DFT results

We ran r2SCAN on HfYSi (I4/mmm) and found that its maximum on-site magnetic moment is 0.27 μ_B, its net magnetization is 0.19 T, its absolute value of the spin polarization at E$_{F}$ is 10 % and its energetic preference for ferromagnetism over the lowest-lying alternative ordering is 15 meV per magnetic atom.
When CoHf3Te6 (R-3) is calculated with r2SCAN, the maximum on-site magnetic moment is 1.86 μ_B, the net magnetization is 0.08 T and the absolute value of the spin polarization at E$_{F}$ is 6 %.
We ran PBE on Nd$_{2}$SrSe$_{4}$ (I$\bar{4}$2d) (remark: 4f levels left out) and found that its calculated smallest direct band-gap energy E$_{g}$,dir is 1.76 eV.
When MnNi3Be2 (P4/mmm) is calculated with r2SCAN, the maximum on-site magnetic moment is 3.57 μ_B, the net magnetization is 0.00 T, the absolute value of the spin polarization at E$_{F}$ is 0.0 % and the energetic preference for ferromagnetism over the lowest-lying alternative ordering is -246 meV per magnetic atom.
We ran r2SCAN on Al$_{8}$Fe$_{4}$Nb (I4/mmm) and found that its mean atomic volume is 13.8 Å³/atom.
When weberite-type GaMgNa$_{2}$F$_{7}$ is calculated with r2SCAN, the formation energy from the elements is -3.24 eV per atom.
We ran PBE on L12 GaFe$_{3}$ and found that its calculated band gap E$_{g}$ is 0.00 eV.
We ran r2SCAN+rVV10 on Cs2InGaBr6 (Fm-3m) and found that its mean atomic volume is 34.3 Å³/atom.